{"formula": "Sr3CaAu", "sg": "Pm-3m", "xc": "rSCAN", "theoretical band gap [eV]": 0.00}
{"formula": "LuO (lutetium oxide)", "sg": "P6_3/mmc, No. 194", "xc": "DFT (PBEsol)", "resistivity at 300 K [μΩ cm]": 23.8}
{"formula": "TiSiC2", "sg": "P63mc", "xc": "HSE06 hybrid DFT", "theoretical smallest direct gap [eV]": 1.711}
{"formula": "Li2BeSi (lithium beryllium silicide)", "sg": "F-43m, No. 216", "xc": "DFT (PBEsol)", "bulk modulus [GPa]": 67}
{"formula": "YScAl2N4 (yttrium scandium aluminum nitride)", "sg": "P2/m, No. 10", "xc": "DFT (PBEsol)", "hole mass (harmonic mean over directions) [m_e]": 0.468, "shear modulus (Hill average) [GPa]": 128.3, "Young's modulus (Hill average) [GPa]": 320.9, "Poisson's ratio (Hill average)": 0.250, "longitudinal speed of sound in a polycrystal [km/s]": 8.954}
{"formula": "Ag10PtAu intermetallic", "sg": "Fmmm, No. 69", "xc": "PET-OMat-S (machine-learned potential)", "formation energy [eV/atom]": -0.02}
{"formula": "In2Ga4P3Sb3", "sg": "P3m1, No. 156", "xc": "DFT (PBEsol)", "remark": "without LO-TO splitting", "highest zone-center phonon [cm-1]": 348}
{"formula": "La2MnO4", "sg": "I4/mmm", "xc": "PBEsol+SOC", "remark": "not the ground state", "density of states within about 0.2 eV of the Fermi level [states/eV per atom]": 0.378, "largest spin moment on one atom [μB]": 3.716, "largest orbital moment on one atom, in size [μB]": 0.015}
{"formula": "Pt2CuGa intermetallic", "sg": "P4/mmm, No. 123", "case": "on the lattice of Pt2CuAl", "xc": "AM05", "density of states within about 0.2 eV of the Fermi level [states/eV per atom]": 0.189, "mean Fermi velocity [10⁵ m/s]": 5.836}
{"formula": "Bi2GeO5", "sg": "Cmc2_1, No. 36", "xc": "r2SCAN meta-GGA", "mean electronic relative permittivity": 4.835, "long-wavelength refractive index (mean over directions)": 2.199}
{"formula": "Li2PbBr4 (lithium lead bromide)", "sg": "C2/m, No. 12", "xc": "LAK", "electron effective mass [m_e]": 0.51}
{"formula": "Mo2Sn3Ge", "sg": "Fmm2", "case": "on the lattice of Mo2Sn3Pb", "xc": "r2SCAN meta-GGA", "remark": "without LO-TO splitting", "highest zone-center phonon [cm-1]": 208}
{"formula": "Ca4Pt intermetallic", "sg": "Pm-3m, No. 221", "xc": "PET-OMat-S (machine-learned potential)", "remark": "without LO-TO splitting", "highest zone-center phonon [cm-1]": 220}
{"formula": "NiPtPd8Bi2", "sg": "C2/m", "xc": "PET-MAD-S 1.6 (machine-learned potential)", "remark": "without LO-TO splitting", "highest zone-center phonon [cm-1]": 186}
{"formula": "InGa2AlSb4", "sg": "C2/m", "xc": "r2SCAN meta-GGA", "lattice constant a [Å]": 15.55, "lattice constant b [Å]": 4.083, "lattice constant c [Å]": 7.050, "density [g/cm³]": 6.390, "mean distance to the nearest neighbour [Å]": 2.891, "β of the conventional cell [°]": 116.8}
{"formula": "Hf3Si3N8", "sg": "R-3m, No. 166", "xc": "HSE06 hybrid DFT", "density [g/cm³]": 8.127, "mean distance to the nearest neighbour [Å]": 1.964, "lattice constant a [Å]": 5.868, "mean distance from the Hf site to its first shell of neighbours [Å]": 2.082}
{"formula": "Zr2CoSi2 (zirconium cobalt silicide)", "sg": "C2/m, No. 12", "case": "-3% uniaxial strain along [100]", "xc": "AM05", "density of states within about 0.2 eV of the Fermi level [states/eV per atom]": 0.681}
{"formula": "MoZnInF6 (molybdenum zinc indium fluoride)", "sg": "P312, No. 149", "xc": "DFT-LDA", "volume [Å³/atom]": 15.6}
{"formula": "CdInAsS", "sg": "R3m, No. 160", "xc": "r2SCAN-L", "electron effective mass [m_e]": 0.04}
{"formula": "Au2HgSnSeTe3", "sg": "Cm, No. 8", "xc": "MACE-MPA-0 (machine-learned potential)", "formation energy [eV/atom]": -0.15}
{"formula": "TaV", "sg": "Pm-3m", "case": "1 + 1 superlattice", "xc": "r2SCAN meta-GGA", "resistivity at 300 K [μΩ cm]": 21.0}
{"formula": "ordered ZrS0.5Se0.5Te", "sg": "P3m1, No. 156", "xc": "r2SCAN+D3(BJ)", "density of states within about 0.2 eV of the Fermi level [states/eV per atom]": 0.126}
{"formula": "CdCoNiPb intermetallic", "sg": "F-43m, No. 216", "xc": "DFT (PBEsol)", "magnetic moment [μB/atom]": 0.27}
{"formula": "HfSnGe2O8", "sg": "Cmm2, No. 35", "xc": "PET-MAD-S 1.6 (machine-learned potential)", "lowest optical phonon at the zone centre (negative if imaginary) [cm⁻¹]": 100.1, "mean lattice thermal conductivity at 300 K [W/(m K)]": 15.68, "mean lattice thermal conductivity at 300 K with a single isotope of each element [W/(m K)]": 15.99}